DFT results

r2SCAN+rVV10 run on amorphous Al₂O₃ surface at a coverage of 7.2 OH per nm², surface O atom (bonded to 3 Al, and to In of the adsorbate; 1.7 Å below the adsorbate-free surface's top heavy atom) beside reacted InMe3 (split into C2H6In (on O) and CH3 (on Al)), 0.90 nm⁻² coverage (remark: one small patch, and a learned potential made the glass; the surface is metastable, as it has a lower form; other products may be lower) finished: shortest O-Al bond distance = 1.83 Å, length of the longest oxygen–aluminum bond = 1.97 Å, distance from surface O to the bonded In atom of the adsorbate = 2.43 Å